Computed values

| Crystal | Space group | System | Theory | Remark | Result |
|---|---|---|---|---|---|
| neutral loss of OH on electron ionization of gaseous BCl2(OH) (products: BCl2⁺ + OH + 2 e⁻) | - | - | B2GP-PLYP-D3(BJ)//ωB97X-D3(BJ) | not checked against measurements | thermochemical threshold energy at 0 K 13.54 eV |
| reaction [Cu(NH3)4(H2O)2]²⁺ + NH3 ⇌ [Cu(NH3)5]²⁺ + 2 H2O in aqueous solution | - | - | r2SCAN-D4/SMD//B3LYP-D4 with no outer waters | the same calculation in ωB97M-V/SMD missed its lab check; the method's mean absolute error on like measurements is 8.8 log units | log10 of the binding constant at 25 °C 2.7 |
| LuCd2 | P6/mmm | - | r²SCAN | the lattice has imaginary phonons at 295 K in one or more functionals | lattice constant a 4.872 Å; lattice constant c 3.367 Å |
| polar orthorhombic (Pca21) HfO2 with La on 3.12% of the cation sites and Ta on 3.12% of the cation sites | - | fully relaxed, single Hf30LaTaO64 SQS | r²SCAN | - | mean static permittivity (at fixed strain) 22.7; static permittivity along the long axis a (at fixed strain) 19.9; static permittivity along b (at fixed strain) 24.9; static permittivity along the polar axis c (at fixed strain) 23.1 |